ScMg$_4$ in #139; r2SCAN meta-GGA; plasma frequency 4.83 eV; rms Fermi velocity 6.44 ×10⁵ m/s; resistivity times mean free path 14.5 ×10⁻¹⁶ Ω m²; lowest plasma frequency 4.45 eV; highest plasma frequency 5.01 eV; resistivity times mean free path along best axis 13.3 ×10⁻¹⁶ Ω m²
Sr5Pd2 in C2/c; r2SCAN meta-GGA; plasma frequency 1.99 eV; rms Fermi velocity 3.20 ×10⁵ m/s; resistivity times mean free path 41.8 ×10⁻¹⁶ Ω m²; lowest plasma frequency 1.68 eV; highest plasma frequency 2.24 eV; resistivity times mean free path along best axis 34.4 ×10⁻¹⁶ Ω m²
ordered CuTe0.25Se0.25S0.5 in I-4; r2SCAN meta-GGA; plasma frequency 3.96 eV; rms Fermi velocity 4.03 ×10⁵ m/s; resistivity times mean free path 14.3 ×10⁻¹⁶ Ω m²; lowest plasma frequency 3.87 eV; highest plasma frequency 4.15 eV; resistivity times mean free path along best axis 13.3 ×10⁻¹⁶ Ω m²
Cu2MgSbS4 in I-42m; r2SCAN meta-GGA; plasma frequency 1.75 eV; rms Fermi velocity 2.45 ×10⁵ m/s; resistivity times mean free path 40.0 ×10⁻¹⁶ Ω m²; lowest plasma frequency 1.29 eV; highest plasma frequency 1.95 eV; resistivity times mean free path along best axis 33.9 ×10⁻¹⁶ Ω m²
Ca$_2$Fe$_2$Co$_3$C$_4$ in #69; r2SCAN meta-GGA; plasma frequency 1.99 eV; rms Fermi velocity 3.21 ×10⁵ m/s; resistivity times mean free path 41.7 ×10⁻¹⁶ Ω m²; lowest plasma frequency 1.72 eV; highest plasma frequency 2.12 eV; resistivity times mean free path along best axis 35.8 ×10⁻¹⁶ Ω m²
SrCa2Ge6 in P6/mmm; r2SCAN meta-GGA; plasma frequency 5.19 eV; rms Fermi velocity 7.72 ×10⁵ m/s; resistivity times mean free path 15.4 ×10⁻¹⁶ Ω m²; lowest plasma frequency 3.67 eV; highest plasma frequency 5.80 eV; resistivity times mean free path along best axis 12.8 ×10⁻¹⁶ Ω m²
CuAl$_2$ in #62; r2SCAN meta-GGA; plasma frequency 7.76 eV; rms Fermi velocity 11.2 ×10⁵ m/s; resistivity times mean free path 9.61 ×10⁻¹⁶ Ω m²; lowest plasma frequency 5.84 eV; highest plasma frequency 8.73 eV; resistivity times mean free path along best axis 7.67 ×10⁻¹⁶ Ω m²
SrGa in #63; r2SCAN meta-GGA; plasma frequency 2.72 eV; rms Fermi velocity 3.24 ×10⁵ m/s; resistivity times mean free path 23.3 ×10⁻¹⁶ Ω m²; lowest plasma frequency 2.32 eV; highest plasma frequency 3.19 eV; resistivity times mean free path along best axis 17.2 ×10⁻¹⁶ Ω m²
TbAuIn in #189; r2SCAN meta-GGA; plasma frequency 3.30 eV; rms Fermi velocity 5.37 ×10⁵ m/s; resistivity times mean free path 25.8 ×10⁻¹⁶ Ω m²; lowest plasma frequency 1.68 eV; highest plasma frequency 5.20 eV; resistivity times mean free path along best axis 11.2 ×10⁻¹⁶ Ω m²
Zr$_3$Cu$_3$C in #227; r2SCAN meta-GGA; plasma frequency 2.25 eV; rms Fermi velocity 2.14 ×10⁵ m/s; resistivity times mean free path 22.9 ×10⁻¹⁶ Ω m²
Li$_3$Cu$_4$NiO$_8$ in #12; r2SCAN+U; plasma frequency 1.78 eV; rms Fermi velocity 1.96 ×10⁵ m/s; resistivity times mean free path 34.4 ×10⁻¹⁶ Ω m²; lowest plasma frequency 0.20 eV; highest plasma frequency 2.61 eV; resistivity times mean free path along best axis 16.5 ×10⁻¹⁶ Ω m²
YMn2P2 in I4/mmm; r2SCAN meta-GGA; plasma frequency 2.41 eV; rms Fermi velocity 2.56 ×10⁵ m/s; resistivity times mean free path 23.8 ×10⁻¹⁶ Ω m²; lowest plasma frequency 2.38 eV; highest plasma frequency 2.47 eV; resistivity times mean free path along best axis 22.0 ×10⁻¹⁶ Ω m²
Hf$_5$MoIn$_2$ in #139; r2SCAN meta-GGA; plasma frequency 2.69 eV; rms Fermi velocity 3.03 ×10⁵ m/s; resistivity times mean free path 22.3 ×10⁻¹⁶ Ω m²; lowest plasma frequency 2.36 eV; highest plasma frequency 2.83 eV; resistivity times mean free path along best axis 20.4 ×10⁻¹⁶ Ω m²
Hf$_2$ZrNi$_4$As$_4$ in #6; r2SCAN meta-GGA; plasma frequency 1.08 eV; rms Fermi velocity 2.23 ×10⁵ m/s; resistivity times mean free path 102 ×10⁻¹⁶ Ω m²; lowest plasma frequency 0.82 eV; highest plasma frequency 1.25 eV; resistivity times mean free path along best axis 74.6 ×10⁻¹⁶ Ω m²
Na$_2$AcPaSe$_4$ in #10; r2SCAN+rVV10; plasma frequency 0.74 eV; rms Fermi velocity 1.58 ×10⁵ m/s; resistivity times mean free path 157 ×10⁻¹⁶ Ω m²; lowest plasma frequency 0.41 eV; highest plasma frequency 0.88 eV; resistivity times mean free path along best axis 106 ×10⁻¹⁶ Ω m²
UPuFeIr in F-43m; r2SCAN meta-GGA; plasma frequency 3.21 eV; rms Fermi velocity 2.84 ×10⁵ m/s; resistivity times mean free path 14.2 ×10⁻¹⁶ Ω m²; spin polarisation of current 23 %
BaAl$_2$Si$_2$ in #139; r2SCAN meta-GGA; plasma frequency 6.28 eV; rms Fermi velocity 10.6 ×10⁵ m/s; resistivity times mean free path 14.7 ×10⁻¹⁶ Ω m²; lowest plasma frequency 2.00 eV; highest plasma frequency 7.56 eV; resistivity times mean free path along best axis 10.4 ×10⁻¹⁶ Ω m²
InZr$_3$Te$_6$ in #11; r2SCAN+rVV10; plasma frequency 1.53 eV; rms Fermi velocity 3.20 ×10⁵ m/s; resistivity times mean free path 70.6 ×10⁻¹⁶ Ω m²; lowest plasma frequency 0.59 eV; highest plasma frequency 2.49 eV; resistivity times mean free path along best axis 27.1 ×10⁻¹⁶ Ω m²
RuIrSi$_2$ in #8; r2SCAN meta-GGA; plasma frequency 4.02 eV; rms Fermi velocity 5.20 ×10⁵ m/s; resistivity times mean free path 17.4 ×10⁻¹⁶ Ω m²; lowest plasma frequency 2.81 eV; highest plasma frequency 4.99 eV; resistivity times mean free path along best axis 11.2 ×10⁻¹⁶ Ω m²
Zr2TiGa in P4/mmm; r2SCAN meta-GGA; plasma frequency 2.36 eV; rms Fermi velocity 3.23 ×10⁵ m/s; resistivity times mean free path 30.2 ×10⁻¹⁶ Ω m²; lowest plasma frequency 2.34 eV; highest plasma frequency 2.37 eV; resistivity times mean free path along best axis 29.8 ×10⁻¹⁶ Ω m²
LiRh$_3$Si$_2$ in #164; r2SCAN meta-GGA; plasma frequency 4.85 eV; rms Fermi velocity 6.75 ×10⁵ m/s; resistivity times mean free path 16.5 ×10⁻¹⁶ Ω m²; lowest plasma frequency 4.80 eV; highest plasma frequency 4.94 eV; resistivity times mean free path along best axis 16.2 ×10⁻¹⁶ Ω m²
V$_8$C$_3$N$_2$ in #12; r2SCAN meta-GGA; plasma frequency 3.06 eV; rms Fermi velocity 2.37 ×10⁵ m/s; resistivity times mean free path 13.2 ×10⁻¹⁶ Ω m²; lowest plasma frequency 2.63 eV; highest plasma frequency 3.26 eV; resistivity times mean free path along best axis 11.9 ×10⁻¹⁶ Ω m²
Y4MgAu5 in P4/mmm; r2SCAN meta-GGA; plasma frequency 4.91 eV; rms Fermi velocity 6.31 ×10⁵ m/s; resistivity times mean free path 13.9 ×10⁻¹⁶ Ω m²; lowest plasma frequency 3.99 eV; highest plasma frequency 5.30 eV; resistivity times mean free path along best axis 12.2 ×10⁻¹⁶ Ω m²
Y2PdPt3In2 in P3m1; r2SCAN meta-GGA; plasma frequency 4.63 eV; rms Fermi velocity 5.34 ×10⁵ m/s; resistivity times mean free path 13.6 ×10⁻¹⁶ Ω m²; lowest plasma frequency 3.83 eV; highest plasma frequency 4.98 eV; resistivity times mean free path along best axis 11.9 ×10⁻¹⁶ Ω m²